crystal; symmetry; system; observed; method; calculated band gap [eV]
ordered Sc0.5Ga0.5N; #164; -; -; PBE; 0.5
ordered MoS0.5Se1.5; #156; -; -; rev-vdW-DF2; 0.0
L21 Ni2MnSn; -; -2.25% (111) biaxial strain; -; PBE; 0.0
rock-salt cesium fluoride; #225; -; band gap 9.9 eV (rocksalt); PBE0; 8.0
AlB3P4; #215; -; -; GW (G0W0 from PBEsol); 1.5
cubic gallium nitride; -; -; band gap 3.3 eV (zincblende, 0 K, direct); HSE06; 2.6
TaNbO5; #6; +2% [001] uniaxial strain; -; HSEsol; 3.5
ordered In0.5Al0.5P0.5As0.5; #25; +5.4% shear, axes [100] and [010]; -; PBEsol; 0.7